RPBE ΔSCF on r²SCAN+rVV10 geometries run on bare (111)-oriented rhodium surface, surface Rh atom (bonded to 9 Rh, and to Cl and W of the adsorbate; 0.2 Å above the adsorbate-free surface's top heavy atom) beside intact adsorbed WOCl4, areal coverage of 1.01 per square nanometer (remark: its lab check passed, but had no case like this; partly dissociated, with a bond stretched by over 18%; at best metastable, as a reacted form is lower) finished: BE(Rh 3d5/2) relative to the Fermi edge with single-line experimental calibration = 307.04 eV, Rh 3d5/2 binding energy shift relative to the substrate peak = -0.18 eV